DFT results

According to r²SCAN+rVV10, PbCl2-type BaBrCl (space group Pnma) has a formation energy of -2.83 eV/atom.
At the r2SCAN level, MnBe3 (space group P63/mmc, hexagonal) shows a largest atomic moment of 2.65 μB, a magnetisation of 0.81 T and a size of the spin polarisation at Fermi level of 2 %.
According to rev-vdW-DF2, Ge2H7Cl3 (space group P1) has a formation energy of -0.26 eV/atom.
According to PBE, K2NaCuF6 (space group Fm-3m, cubic) has a formation energy of -2.31 eV/atom.
At the r²SCAN+rVV10 level, BiSeI (bismuth selenoiodide) (space group Pnma, orthorhombic) shows a shear modulus of 10 GPa and a Young's modulus of 26 GPa.
At the PBE level, CaHf(BO3)2 (space group Pmn21, orthorhombic) shows a volume of 10.8 Å³/atom.
According to r²SCAN+U, Cs2FeScO4 (space group F-43m) has a density of 4.21 g/cm³.
According to r2SCAN, Hf2SnN MAX phase has a magnetic moment of 0.00 μB/atom.